First-principles data

r²SCAN+rVV10 gives the reaction O-[C3H9Si]* + HfCp2Cl2 → O-Hf(C5H5)2Cl* + [C3H9Si]Cl (HfCp2Cl2 = dichlorobis(cyclopentadienyl)hafnium) at a full inhibitor layer of (dimethylamino)trimethylsilane (bound by SiMe3(NMe2) + H* → SiC3H9* + C2H7N; 2.8 per nm²) on amorphous SiO2 with 4.1 OH per nm² (1.45 nm² cell) (remark: one patch of a glass that a learned potential made; the slab has a lower form) a transition-state Si–Cl distance (reacting atoms) of 2.54 Å, a transition-state Hf–O distance (reacting atoms) of 2.29 Å, a transition-state Si–O distance (reacting atoms) of 2.28 Å and a transition-state Hf–Cl distance (reacting atoms) of 2.61 Å.